Pb$_{2}$Tl$_{2}$Se$_{3}$ in C2/m by r²SCAN+rVV10 -> incompressibility 27 GPa
BiIn$_{2}$Ca in P4/mmm by r²SCAN+rVV10 -> incompressibility 42 GPa
CaY2NS2 in P-3m1 by r2SCAN -> incompressibility 101 GPa
YCl$_{2}$ (yttrium dichloride) in R3m by r²SCAN+D4 -> incompressibility 24 GPa
Pt$_{6}$TaMg in Fm$\bar{3}$m by r2SCAN -> incompressibility 251 GPa
AgCuZnSiTeS3 in P1 by r2SCAN -> incompressibility 67 GPa
Dy$_{2}$Tb$_{3}$S$_{6}$ in C2/m by r2SCAN -> incompressibility 81 GPa
marcasite-type ruthenium diantimonide by r2SCAN -> incompressibility 126 GPa
Ga$_{24}$IrNb$_{7}$ in P4/mmm by r2SCAN -> incompressibility 135 GPa
Pd$_{2}$Mg$_{4}$Ba in P4$_{2}$/mnm by r2SCAN -> incompressibility 51 GPa
BeOsMo in Ima2 by r2SCAN -> incompressibility 295 GPa
PtCo$_{3}$Sc$_{4}$ in Pmmm by r2SCAN -> incompressibility 113 GPa
AlAg$_{2}$BO$_{4}$ in I$\bar{4}$ by r2SCAN -> incompressibility 159 GPa
In$_{2}$AsTe in P4/mmm by r²SCAN+rVV10 -> incompressibility 62 GPa
Ti$_{11}$B$_{24}$As in R$\bar{3}$m by r2SCAN -> incompressibility 250 GPa
padmaite (PdBiSe) by r2SCAN -> incompressibility 87 GPa
TaHf$_{3}$N$_{2}$ in P2$_{1}$/m by r2SCAN -> incompressibility 217 GPa
Ti3AlB4 in Pmmm by r²SCAN+rVV10 -> incompressibility 204 GPa
Sc$_{6}$GeTe$_{5}$ in P$\bar{6}$2m by r2SCAN -> incompressibility 67 GPa
Sr23PdNb4O32 in Cm by r2SCAN -> incompressibility 88 GPa
InGeTe in R-3m by r²SCAN+rVV10 -> incompressibility 29 GPa
Cu$_{2}$OsHf$_{3}$ in P4/mmm by r2SCAN -> incompressibility 165 GPa
Fe$_{3}$Ti$_{2}$Si in P6$_{3}$/mmc by r2SCAN -> incompressibility 162 GPa
ZrMnO$_{3}$ in R3c by r²SCAN+U -> incompressibility 176 GPa
AlB2-type zirconium diboride in P6/mmm by PBEsol -> incompressibility 251 GPa [measured: bulk modulus 218 GPa]
KBrF$_{4}$ (potassium tetrafluorobromate(III)) in I4/mcm by r²SCAN+U -> incompressibility 24 GPa
SnPtY in P$\bar{6}$2m by r2SCAN -> incompressibility 119 GPa
HgY$_{3}$Te$_{2}$ in Immm by r²SCAN+rVV10 -> incompressibility 65 GPa
Sr2SBr2 in P-3m1 by r²SCAN+rVV10 -> incompressibility 22 GPa
Tl$_{2}$Te$_{3}$ (dithallium tritelluride) in Cc by r²SCAN+rVV10 -> incompressibility 22 GPa
BaTa$_{2}$O$_{6}$ (barium metatantalate) in Pbam by r2SCAN -> incompressibility 137 GPa
Co2TaTe2 in Pnma by r²SCAN+rVV10 -> incompressibility 51 GPa